Calculated properties

We ran HSE06 hybrid DFT on interstitial C near the interface of nitrided SiO2 on the polar faces of 4H-SiC (2.2 Å into the amorphous SiO2 from interface 2, the C face, (000-1), of 4H-SiC against nitrided SiO2, bonded to 1 O + 1 Si at charge +2, bonded to 1 O + 2 Si at charge -2, Fermi level at the VBM of 4H-SiC, against graphite) (remark: one site in one model; includes a wider rearrangement of the stack; its rebonding leaves an atom further out short of a bond; the defect moves or rebonds away from this site; not converged with the cell's size; not checked against measurements) and found that its E_f (q = -1) is 7.55 eV and its E_f (q = -2) is 10.72 eV.
When atomic Ir adsorbed on Al/Ir-terminated IrAl(110) precovered with 5.9 Al(CH3) per nm² (1.02 nm² cell) is calculated with rev-vdW-DF2 (remark: this method missed its lab check on clean surfaces), the formation energy against Ir(s) is -0.28 eV and the weakening of adsorption relative to the clean surface (positive if weaker) is -1.98 eV.
We ran HSE06 hybrid DFT on Si_Hf near the a-HfO₂/a-InGa₃Zn₂O₈ interface (0.8 Å into the amorphous HfO2 from interface 2, at a site bonded to 6 O, Fermi level at the VBM of amorphous InGa3Zn2O8, against Si and hcp Hf) (remark: one site in one model; a hybrid's energy for a metal is a doubtful reference; not checked against measurements) and found that its E_f (q = 0) is 3.04 eV.
When interstitial H near the interface of HfO2/SiO2 on Si(110) (1.2 Å into the Si from interface 1, the upper (110) face of Si against SiO2, bonded to 1 O at charge +1, bonded to 1 Si at charge -1, Fermi level at the VBM of Si, against H2 molecules) is calculated with r2SCAN meta-GGA (remark: one site in one model; its depth differs with its charge; not checked against measurements), the E_f (q = +1) is 0.48 eV and the E_f (q = -1) is 1.54 eV.
We ran HSE06 hybrid DFT on near-interface H interstitial in the o-Hf₀.₅Zr₀.₅O₂(100)/a-SiO₂ stack (1.8 Å into the amorphous SiO2 from interface 1, bonded to 1 O at charge +1, bonded to 1 Si at charge -1, Fermi level at the VBM of orthorhombic Hf0.5Zr0.5O2, against H2 molecules) (remark: one site in one model; the H stays a proton, with its electrons on the stack's own atoms; not checked against measurements) and found that its E_f (q = 0) is 1.67 eV.
When F on O's site in amorphous In-Ga-Zn oxide (In:Ga:Zn = 2:1:2) (mean over sites, Fermi level at the conduction band minimum, against ½F2 and ½O2) is calculated with DD-PBE0 (remark: a learned potential made the glass; not checked against measurements; some sites trap no further electrons; some of its traps are shallow in r2SCAN, and may ionise in a larger cell), the E_f (q = -1) is 0.55 eV.
We ran RPBE//rev-vdW-DF2 on SiH₃SiH₂ on F-precovered Mo(321) (10.8 F/nm²) (1.11 nm² cell) (remark: the same calculation in rev-vdW-DF2 missed its lab check on clean surfaces; an adsorbed state may be short-lived) and found that its formation energy relative to SiH₄(g) and H₂(g) is 0.16 eV.
When self-trapped holes (a peroxide at charge +2) in amorphous Ga-Zn oxide (Ga:Zn = 5:1) (mean over sites at the top of the valence band, Fermi level at the conduction band minimum, against the perfect film) is calculated with HISS (remark: a learned potential made the glass; not checked against measurements, and a related check on crystals missed), the E_f (q = +2) is 6.06 eV.
When interstitial O near the interface of amorphous HfO2 on amorphous InGaZn4O7 (0.5 Å into the amorphous InGaZn4O7 from interface 1, bonded to 2 O at charge +2, bonded to 2 Hf + 1 Zn at charge -2, Fermi level at the VBM of amorphous InGaZn4O7, against O2 molecules) is calculated with HISS (remark: one site in one model; the defect moves or rebonds away from this site; not checked against measurements), the E_f (q = 0) is 0.36 eV and the E_f (q = -1) is 3.24 eV.
We ran rev-vdW-DF2 on Rh(cyclo[CCHCHCHCH]) adsorbed on Rh(100) (remark: this method missed its lab check; an adsorbate's ring lies on the surface, and has nearly left its metal) and found that its reaction energy of formation from solid rhodium, gaseous CH₄ and gaseous H₂ is 4.83 eV.
When HfH(NH₂) on Hf/N-terminated HfN(100) is calculated with rev-vdW-DF2 (remark: this method missed its lab check), the reaction energy for formation from Hf(s) and NH₃(g) is -1.22 eV.
When an As vacancy near the interface of Al2O3 on As-terminated GaAs(001) (3.6 Å into the GaAs from interface 1, the upper As-terminated (001) face of GaAs against Al2O3, at a site bonded to 4 Ga, Fermi level at the VBM of GaAs, against grey As) is calculated with HSE06 hybrid DFT (remark: one site in one model; not checked against measurements), the E_f (q = +3) is 2.72 eV and the E_f (q = +2) is 2.95 eV.
When V_N defect in the interface region of SiO₂ on GaN(11̄00) (1.7 Å into the GaN from interface 1, at a site bonded to 4 Ga, Fermi level at the VBM of GaN, against N2 molecules) is calculated with HSE06 hybrid DFT (remark: one site in one model; not checked against measurements), the E_f (q = 0) is 3.56 eV, the E_f (q = -2) is 10.81 eV and the E_f (q = -3) is 15.32 eV.
We ran r²SCAN+rVV10//rev-vdW-DF2 on CH₃NH adsorbate on Al/Cu-terminated η2-CuAl(001) slab (axes b < c < a) (remark: the same calculation in rev-vdW-DF2 missed its lab check) and found that its energy of formation from CH₄(g), NH₃(g) and H₂(g) is -0.18 eV.
When an O vacancy holding one H in amorphous In-Sn oxide (In:Sn = 9:1) (mean over sites, Fermi level at the conduction band minimum, against ½O2 and ½H2) is calculated with HISS (remark: a learned potential made the glass; not checked against measurements; some of its traps are shallow in r2SCAN, and may ionise in a larger cell), the E_f (q = +1) is 3.03 eV.
When interstitial O near the interface of amorphous Al2O3 on amorphous InGaZn4O7 (0.7 Å into the amorphous Al2O3 from interface 1, bonded to 1 Al + 3 Zn at charge +1, bonded to 1 Al + 1 Ga + 1 Zn at charge -2, Fermi level at the VBM of amorphous InGaZn4O7, against O2 molecules) is calculated with r2SCAN meta-GGA (remark: one site in one model; not checked against measurements), the E_f (q = -1) is 1.30 eV.
We ran HISS on O_i in the interfacial region of Al₂O₃ on Ge(001) (0.6 Å into the Ge from interface 2, the lower (001) face of Ge against Al2O3, bonded to 2 Ge at charge 0, bonded to 1 Al + 2 Ge at charge -2, Fermi level at the VBM of Ge, against O2 molecules) (remark: one site in one model; not checked against measurements) and found that its E_f (q = -2) is -0.43 eV.
When CH₃CHCH₂N(CH₃)CH₃ adsorbed on Al/Cu-terminated θ-CuAl₂(101) is calculated with r²SCAN+rVV10//rev-vdW-DF2 (remark: the same calculation in rev-vdW-DF2 missed its lab check), the energy of formation from CH₄(g), NH₃(g) and H₂(g) is 3.74 eV.
When an O vacancy holding one H in amorphous Sn-Zn oxide (Sn:Zn = 2:1) (mean over sites, Fermi level at the conduction band minimum, against ½O2 and ½H2) is calculated with DD-PBE0 (remark: a learned potential made the glass; not checked against measurements; some of its traps are shallow in r2SCAN, and may ionise in a larger cell; at some sites another trap is over 1 eV lower), the E_f (q = -1) is 3.94 eV.
We ran optB88-vdW//rev-vdW-DF2 on Ru(PF3)3 adsorbed on Al/Ru-terminated RuAl(110) (remark: the same calculation in rev-vdW-DF2 missed its lab check) and found that its formation energy ΔEf with respect to solid ruthenium and gaseous HF, PH₃ and H₂ is -7.92 eV.
When Ir(cyclo[CCH2CH2CHCHCH2CH2CH])Cp adsorbed on Ir(100) is calculated with RPBE//rev-vdW-DF2 (remark: the same calculation in rev-vdW-DF2 missed its lab check; an adsorbate's ring lies on the surface, and has nearly left its metal), the reaction energy of formation from solid iridium, gaseous CH₄ and gaseous H₂ is 14.66 eV.
When a missing O atom near the interface of noncrystalline SiO₂ with the β-Ga₂O₃(2̄01) surface (1.0 Å into the β-Ga2O3 from interface 1, at a site bonded to 3 Ga + 1 Si, Fermi level at the VBM of β-Ga2O3, against O2 molecules) is calculated with r2SCAN meta-GGA (remark: one site in one model; not checked against measurements), the E_f (q = +1) is 3.68 eV and the E_f (q = 0) is 6.22 eV.
When nickel complex Ni(cyclo[CCHCHCHCH])(CH₂CHCH₂) on Al-terminated Ni₂Al₃(101̄1) is calculated with RPBE//rev-vdW-DF2 (remark: the same calculation in rev-vdW-DF2 missed its lab check; an adsorbate's ring lies on the surface, and has nearly left its metal), the reaction energy of formation from solid nickel, gaseous CH₄ and gaseous H₂ is 8.68 eV.
When N on O's site near the interface of amorphous Al2O3 on amorphous InGaZnO4 (0.4 Å into the amorphous Al2O3 from interface 2, at a site bonded to 2 Al + 2 In, Fermi level at the VBM of amorphous InGaZnO4, against N2 molecules and O2 molecules) is calculated with r2SCAN meta-GGA (remark: one site in one model; not checked against measurements), the E_f (q = 0) is 5.14 eV and the E_f (q = -1) is 6.09 eV.
We ran optB88-vdW//rev-vdW-DF2 on Ru(CO) adsorbed on Ru(10-15) precovered with 11.8 O per nm² (1.35 nm² cell) (remark: the same calculation in rev-vdW-DF2 missed its lab check on clean surfaces; the layer rearranges into a higher form than its reference, and a lower one may exist; the search may have missed a lower arrangement of the layer) and found that its formation energy ΔEf with respect to solid ruthenium and gaseous CH₄, H₂O and H₂ is 1.36 eV and its weakening of adsorption relative to the clean surface (positive if weaker) is 0.36 eV.
When O_i in the interfacial region of HfO₂ on Si(001) (0.9 Å into the amorphous HfO2 from interface 2, the lower (001) face of Si against HfO2, bonded to 1 Hf + 1 Si at charge 0, bonded to 1 Hf + 1 Si at charge -2, Fermi level at the VBM of Si, against O2 molecules) is calculated with HISS (remark: one site in one model; not checked against measurements), the E_f (q = -2) is 0.17 eV.
We ran optB88-vdW//rev-vdW-DF2 on AlF(CH₃CH(CH₂)CH₃)3(ads) on Al-terminated ZrAl₃(110) in the D0₂₃ structure (remark: the same calculation in rev-vdW-DF2 missed its lab check) and found that its formation energy ΔEf with respect to solid aluminum and gaseous CH₄, HF and H₂ is 3.80 eV.
We ran optB88-vdW//rev-vdW-DF2 on CH₃CHCHC on Co/Si-terminated CoSi₂(110) (remark: the same calculation in rev-vdW-DF2 missed its lab check) and found that its formation energy relative to CH₄(g) and H₂(g) is 3.87 eV.
When Al(CH₃)₂ adsorbed on Al-terminated Al₃Ti(110) with 17.1 × 10¹⁴ atoms/cm² of predeposited Al (1.4 nm² cell) is calculated with optB88-vdW//rev-vdW-DF2 (remark: the same calculation in rev-vdW-DF2 missed its lab check on clean surfaces), the reaction energy of formation from solid aluminum, gaseous CH₄ and gaseous H₂ is 0.63 eV.
We ran r²SCAN+rVV10//rev-vdW-DF2 on SiCl2SiCl3 adsorbed on Si-terminated IrSi(011) (axes b < a < c) precovered with 10.2 P per nm² (1.57 nm² cell) (remark: the same calculation in rev-vdW-DF2 missed its lab check on clean surfaces; the surface itself rearranges; an adsorbed state may be short-lived) and found that its energy of formation from HCl(g), SiH₄(g) and H₂(g) is -4.89 eV and its weakening of adsorption relative to the clean surface (positive if weaker) is 1.27 eV.
When near-interfacial oxygen vacancy in the GeO₂/Ge(111) system (1.4 Å into the amorphous GeO2 from interface 1, at a site bonded to 2 Ge, Fermi level at the VBM of Ge, against O2 molecules) is calculated with HISS (remark: one site in one model; not checked against measurements), the E_f (q = +2) is 4.81 eV and the E_f (q = 0) is 3.32 eV.
We ran r2SCAN meta-GGA on N_O near the a-HfO₂/a-In₃GaZn₂O₈ interface (6.4 Å into the amorphous In3GaZn2O8 from interface 1, at a site bonded to 1 Ga + 2 In + 1 Zn, Fermi level at the VBM of amorphous In3GaZn2O8, against N2 molecules and O2 molecules) (remark: one site in one model; includes a wider rearrangement of the stack; not checked against measurements) and found that its E_f (q = +3) is 2.72 eV, its E_f (q = +2) is 3.06 eV and its E_f (q = +1) is 4.49 eV.